DFT results

vdW-DF2 gives ordered In0.5Ga0.5Al4N2P3 (space group Cm) an InAl4N2P3–GaAl4N2P3 mixing energy (R3m endmembers as reference) of -2.815 meV atom⁻¹.